DFT results

PBEsol gives the band of the bend of OH bonded to Si (the lower in wavenumber of 2 such; 2 modes per cell) at the reacting site after the step O-H* + SiMe3(NEt2) → O-SiMe2(NEt2)* + CH4 on amorphous SiO2 with 4.1 OH per nm² (1.5 nm² cell) (remark: not checked against measurements; one small patch, and a learned potential made the glass; the product may have lower forms; rough, from few k-points) an infrared band strength per cell, summed over the two in-plane axes of 110 km/mol.
r2SCAN+rVV10 gives the band of the symmetric C-H stretch of CH3 bonded to C (mixed with the antisymmetric C-H stretch of CH3 bonded to O; 2 modes per cell) at the reacting site after the step Si-H* + Hf(MeCp)2Me(OMe) → Si-Hf(MeCp)2(OMe)* + CH4 on H-saturated Si(100)-2×1 (two H per dimer, one on each Si) (cell area 1.2 nm²) (remark: not checked against measurements; the product may have lower forms) an IR intensity per cell with the field normal to the surface of 30 km/mol.